Simulation summary

[r2SCAN] Pd₅TlSb₃ [Cmcm, no. 63], (130)-oriented surface (remark: perhaps lowered by a distortion): γ_surf = 0.68 J/m²